Simulation summary

crystal & case & method & remark & result \\
\hline
(001)-(2×1) surface of Si, clean away from the reaction site & reaction SiH2* → SiH* + H* (decomposition of an adsorbed fragment; the group's H moves to a surface Si atom that is bonded to its site) bridging neighbouring atoms of two dimers in one row (Si and Si), 2.36 nm² supercell & r²SCAN+rVV10 & this method missed its lab check on barriers; the reference surface relaxed to a lower form & activation energy 1.02 eV; activation energy of the reverse reaction 0.90 eV \\
α-cristobalite SiO2(101) with 4.9 F per nm² & ligand transfer F* + Si(CH3)3(NMe2) → NMe2* + SiF(CH3)3, which hands NMe2 to a top Si atom (originally bonded to 3 O and 1 F), 1.63 nm² cell & RPBE//r²SCAN+rVV10 & r2SCAN+rVV10 missed its lab check on barriers; this method's largest rise lies between other states & forward activation barrier starting from the adsorbed reactant 1.32 eV; saddle-point energy relative to the separated reactants 2.23 eV; energy barrier of the back reaction from the adsorbed products 2.14 eV; overall energy barrier, desorption included (largest energy rise from any state to any later state) 2.23 eV \\